Calculated properties

## W3Fe (R-3m)
DFT (PBE) results
magnetic moment: 0.55 μB per atom

## CaSrSn2O6 (P4/mmm), at 8 GPa
PET-OMAD-S (machine-learned potential) results
remark: without LO-TO splitting
highest zone-center phonon: 867 cm⁻¹

## GaAlSb2 (Cm)
PET-OMAD-S (machine-learned potential) results
lowest optical phonon at the zone centre (negative if imaginary): 54.34 cm⁻¹

## Ag2Bi2S3Te3 (Cm)
LAK results
density of states within about 0.2 eV of the Fermi level: 0.215 states/eV per atom

## Mo3SnS6Se2 (P3m1)
PBE+D3(BJ) results
volume: 18.9 Å³ per atom

## NiSe, sheet
DFT (PBEsol) results
lowest optical phonon at the zone centre (negative if imaginary): 101.6 cm⁻¹

## Ga4Se3S (R3m), (0001)-plane biaxial strain: +1.6%, cell clamped out of plane
PBE+D3(BJ) results
theoretical band gap: 0.65 eV

## Mg3In2GeO8 (Cm), on the lattice of Cd3In2GeO8
DFT-LDA results
electron effective mass: 0.21 electron masses

## BiNbTe2 (P-3m1)
optB86b-vdW results
density of states within about 0.2 eV of the Fermi level: 0.947 states/eV per atom
mean Fermi velocity: 3.312 10⁵ m/s

## wurtzite AlSb (P63mc), -1% biaxial strain in the (11-20) plane
AM05 results
theoretical smallest direct gap: 0.900 eV
expt.: unstrained AlSb (F-43m): smallest direct gap 2.22 eV (300 K)

## Ni4MgGe (P-6m2), under 10 GPa
rSCAN results
theoretical band gap: 0.00 eV

## Pb3HfZr2O9 (P3m1), (0001) biaxial strain, ε = -1.5%
DFT (PBEsol) results
hole mass (harmonic mean over directions): 0.843 m_e
energy relative to the unstrained cell: 5.817 meV/atom
mean in-plane stress, positive in tension: -4.144 GPa

## Nb3V3Sn2 (R32), (0001) biaxial strain, ε = +0.8%
DFT-LDA results
lattice constant a: 7.285 Å
lattice constant c: 8.493 Å
density: 8.537 g/cm³
mean distance to the nearest neighbour: 2.604 Å
shortest distance from Nb to its first shell of neighbours: 2.538 Å
longest distance from Nb to its first shell of neighbours: 3.181 Å

## Pt2NCl (P42)
DFT (PBEsol) results
density of states within about 0.4 eV of the Fermi level: 0.619 states/eV per atom

## WMo3O12 (Pm), under uniaxial strain of +1.5% in the [100] direction
rVV10 results
longest distance from Mo to its first shell of neighbours: 2.226 Å
mean transverse strain: -0.457 %

## skutterudite IrSb3, under uniaxial strain of -2.4% in the [111] direction
revTPSS results
energy relative to the unstrained cell: 6.310 meV/atom
uniaxial stress, positive in tension: -3.318 GPa